{"compound": "cubic double perovskite NbAlSr2O6", "method": "r²SCAN", "net moment [μB/atom]": 0.00}
{"compound": "TaTi4B6", "space_group": "Amm2, #38", "method": "r²SCAN", "shear modulus [GPa]": 224, "Young's modulus [GPa]": 514}